crystal, space group, case, measured, method, result
GaInNSb, "R3m, No. 160", -, -, r2SCAN meta-GGA, lowest optical phonon at the zone centre (negative if imaginary) 61.17 cm⁻¹
AlGa2As2Sb, "P3m1, No. 156", -, -, PET-OMat-S (machine-learned potential), lowest optical phonon at the zone centre (negative if imaginary) 46.14 cm⁻¹
ordered In0.875Ga0.125As0.125Sb0.875, "Cm, No. 8", -, -, PET-OMat-S (machine-learned potential), lowest optical phonon at the zone centre (negative if imaginary) 23.93 cm⁻¹
rocksalt TiN, -, "uniaxial strain ∥ [001]: +2%, transverse dimensions constant", -, PET-OMat-S (machine-learned potential), lowest optical phonon at the zone centre (negative if imaginary) 435.4 cm⁻¹
Mg2BaP2, "P-3m1, No. 164", ε_biax = +2.25% in the (0001) plane, -, DFT (PBEsol), lowest optical phonon at the zone centre (negative if imaginary) 106.2 cm⁻¹; mean electronic relative permittivity 8.530; long-wavelength refractive index (mean over directions) 2.921
ordered Si0.5Ge0.25Sn0.25, "Pmm2, No. 25", ε_biax = +3% in the (001) plane, -, PET-MAD-S 1.6 (machine-learned potential), lowest optical phonon at the zone centre (negative if imaginary) 98.23 cm⁻¹
NiAg, R-3m, -, -, DFT (PBEsol), lowest optical phonon at the zone centre (negative if imaginary) 113.5 cm⁻¹
α-GeTe, "R3m, No. 160", -, -, DFT (PBE), lowest optical phonon at the zone centre (negative if imaginary) 88.72 cm⁻¹
ordered Sn0.5Si0.5O2, "Cmmm, No. 65", -, -, DFT-LDA, lowest optical phonon at the zone centre (negative if imaginary) 98.36 cm⁻¹
Ni6CSi2, P-62m, -, -, PET-OMat-S (machine-learned potential), lowest optical phonon at the zone centre (negative if imaginary) 142.2 cm⁻¹
RuCoNiSi6, P3m1, -, -, SevenNet-l3i5 (machine-learned potential), lowest optical phonon at the zone centre (negative if imaginary) 79.91 cm⁻¹
ScKO2, "R-3m, No. 166", ε_biax = +0.8% in the (0001) plane, -, DFT (PBE), lowest optical phonon at the zone centre (negative if imaginary) 117.7 cm⁻¹
Li2AuP, P63/mmc, +2.4% biaxial strain in the (0001) plane, -, PBE+D4, lowest optical phonon at the zone centre (negative if imaginary) 28.06 cm⁻¹
zincblende BP, -, ε_biax = -4.5% in the (111) plane, "unstrained BP (F-43m): refractive index 3.32 (at 488 nm, 298 K, Brewster angle); unstrained BP (zincblende, F-43m): electronic permittivity 8.6", DFT (PBEsol), lowest optical phonon at the zone centre (negative if imaginary) 847.0 cm⁻¹; mean electronic relative permittivity 9.432; long-wavelength refractive index (mean over directions) 3.071; birefringence (extraordinary less ordinary index) 0.077
MoNiP2, P-3m1, -, -, PET-OMat-S (machine-learned potential), lowest optical phonon at the zone centre (negative if imaginary) 153.1 cm⁻¹
wurtzite AlP, P63mc, +1% uniaxial strain along [1-100], "unstrained AlP (zinc-blende, F-43m): refractive index 2.99 (at 500 nm); unstrained AlP (zincblende, F-43m): electronic permittivity 7.6 (300 K)", DFT (PBEsol), lowest optical phonon at the zone centre (negative if imaginary) 98.81 cm⁻¹; mean electronic relative permittivity 8.396; long-wavelength refractive index (mean over directions) 2.898
1T-PtSe2, "P-3m1, No. 164", -, -, optB88-vdW, lowest optical phonon at the zone centre (negative if imaginary) 159.8 cm⁻¹
cubic CdO2, Pa-3, -, -, DFT (PBEsol), lowest optical phonon at the zone centre (negative if imaginary) 79.94 cm⁻¹; mean electronic relative permittivity 4.545; long-wavelength refractive index (mean over directions) 2.132; birefringence (extraordinary less ordinary index) 0.000
ordered Ga0.5Al0.5As, "Pmc21, No. 26", -, -, DFT (PBEsol), lowest optical phonon at the zone centre (negative if imaginary) 55.06 cm⁻¹
WTe2, -, "two-dimensional crystal, strained -1% along both in-plane axes", -, Stillinger-Weber (force field), lowest optical phonon at the zone centre (negative if imaginary) 111.2 cm⁻¹
ordered In0.5Al0.5Sb, "P-4m2, No. 115", 8 GPa, -, MACE-MPA-0+D3(BJ) (machine-learned potential), lowest optical phonon at the zone centre (negative if imaginary) 26.65 cm⁻¹
ordered GaP0.5Sb0.5, "R-3m, No. 166", fixed In2PSb cell, -, DFT (PBEsol), lowest optical phonon at the zone centre (negative if imaginary) -26.03 cm⁻¹
cubic AlN, "F-43m, No. 216", uniaxial [001] strain of -2%, "unstrained AlN (P63mc): refractive index 2.15 (infrared); unstrained AlN (zinc blende, F-43m): electronic permittivity 4.2", DFT (PBE), lowest optical phonon at the zone centre (negative if imaginary) 633.5 cm⁻¹; mean electronic relative permittivity 4.610; long-wavelength refractive index (mean over directions) 2.147; birefringence (extraordinary less ordinary index) 0.006
Hf2ZnSrO6, "P4/mmm, No. 123", -, -, MACE-MPA-0 (machine-learned potential), lowest optical phonon at the zone centre (negative if imaginary) -157.1 cm⁻¹